First-principles data

Calculations on TaMgLaCaO₆ [Pc] with DFT-r2SCAN yield an ωLO,max of 777 cm^-1.
Calculations on CoSiF6 [R-3] with r²SCAN+U and HSE06 yield an ωLO,max of 852 cm^-1.
Calculations on Th₂N₂Se [P3̄m1] with DFT-r2SCAN yield an ωLO,max of 610 cm^-1.
With r²SCAN and HSE06, we obtain for CuGaF6 [R-3] an ωLO,max of 650 cm^-1.
Calculations on Te2SO4F6 [P212121] with DFT-r2SCAN yield an ωLO,max of 1157 cm^-1.
Calculations on Al₂Mg₂Se₅ [P3̄m1] with r²SCAN and r²SCAN+rVV10 yield an ωLO,max of 480 cm^-1.
Calculations on Mg2ZnN2 [I4/mmm] with DFT-r2SCAN yield an ωLO,max of 823 cm^-1.
Calculations on MgCr2O4 [Fd-3m] with PBEsol+U yield an ωLO,max of 711 cm^-1.
With r²SCAN+U, we obtain for NiLi₂O₂ [Immm] an ωLO,max of 741 cm^-1.
Calculations on La4N2SeS2 [C2/m] with r²SCAN and r²SCAN+rVV10 yield an ωLO,max of 593 cm^-1.
With r²SCAN and r²SCAN+rVV10, we obtain for AuLaBaS₃ [Cmcm] an ωLO,max of 280 cm^-1.
Calculations on layered Li2MnO3 [C2/m] with r²SCAN+U and HSE06 yield an ωLO,max of 746 cm^-1.
With r²SCAN and r²SCAN+rVV10, we obtain for BiAg₃Te₃ [R3̄] an ωLO,max of 140 cm^-1.
With DFT-r2SCAN, we obtain for CsAgN₂O₆ [C2/m] an ωLO,max of 1516 cm^-1.
Calculations on NbMgYBaO₆ [P1] with DFT-r2SCAN yield an ωLO,max of 760 cm^-1.
Calculations on Mn3OF5 [C2/m] with r²SCAN+U and HSE06 yield an ωLO,max of 627 cm^-1.
With r²SCAN and r²SCAN+rVV10, we obtain for ZnCdSe₂ [R3m] an ωLO,max of 240 cm^-1.
With DFT-r2SCAN, we obtain for ZnNaHP₂O₇ [P1̄] an ωLO,max of 2341 cm^-1.
Calculations on WN₂ [Fd3̄m] with DFT-r2SCAN yield an ωLO,max of 1076 cm^-1.
With r²SCAN+U and PBEsol+U, we obtain for CoCaN [P4₂/mmc] an ωLO,max of 824 cm^-1.
Calculations on Zr₃O₃N₂ [Cmcm] with DFT-r2SCAN yield an ωLO,max of 782 cm^-1.
With r²SCAN+U and HSE06, we obtain for MnSrSeO₆ [P312] an ωLO,max of 746 cm^-1.
With DFT-r2SCAN, we obtain for BaLa2O4 [Fd-3m] an ωLO,max of 492 cm^-1.
With DFT-r2SCAN, we obtain for HoRbO₂ [R3̄m] an ωLO,max of 504 cm^-1.
Calculations on BaAg2SnS4 [I222] with DFT-r2SCAN yield an ωLO,max of 368 cm^-1.
With DFT-r2SCAN, we obtain for YSnF7 [P21] an ωLO,max of 646 cm^-1.
With DFT-r2SCAN, we obtain for PdBaNaH₃ [P6₃/mmc] an ωLO,max of 1424 cm^-1.
With DFT-r2SCAN, we obtain for Ag₂SiO₃ [P2₁2₁2₁] an ωLO,max of 1032 cm^-1.
Calculations on Pb₂O₃ [Cmcm] with r²SCAN and r²SCAN+rVV10 yield an ωLO,max of 560 cm^-1.
Calculations on Sr6Ru3O14 [P3] with PBEsol+U yield an ωLO,max of 796 cm^-1.
With DFT-r2SCAN, we obtain for CsSbO₅H₄ [P1̄] an ωLO,max of 3700 cm^-1.
Calculations on Ta2Ni3Se8 [Pbam] with DFT-r2SCAN yield an ωLO,max of 308 cm^-1.